{"compound": "amorphous SiO2 with 4.1 OH/nm²", "system": "reaction Ru(acac)2(CO)2 → Ru(acac)2(CO)* + CO (Ru(acac)2(CO)2 = bis(acetylacetonato)dicarbonylruthenium), surface cell area 1.45 nm², p = 10 Pa", "method": "transition-state theory on ωB97M-V//r2SCAN+rVV10", "remark": "r2SCAN+rVV10 missed its lab check on sticking probabilities; one patch of a glass that a learned potential made; the slab has a lower form; with estimated vibrations", "log10 of the rate constant of the reaction from the adsorbed state in s⁻¹ (250 °C)": -3.7}
{"compound": "clean Ru(0001)", "system": "reaction [C4H9S]* + HfCp2Cl2 → Cl* + [C4H9S]Hf(C5H5)2Cl (HfCp2Cl2 = dichlorobis(cyclopentadienyl)hafnium) at a full inhibitor layer of butanethiol (bound by BuSH → C4H9S* + ½ H2; 5.7 per nm²), less one molecule per cell,, surface cell area 1.57 nm², p = 10 Pa", "method": "transition-state theory on optB88-vdW//r2SCAN+rVV10", "remark": "not checked against measurements; a higher saddle may lie on the way; from a constrained structure, not a true saddle; with estimated vibrations", "log10 of the rate constant of the reaction from the adsorbed state in s⁻¹ (250 °C)": -18.6}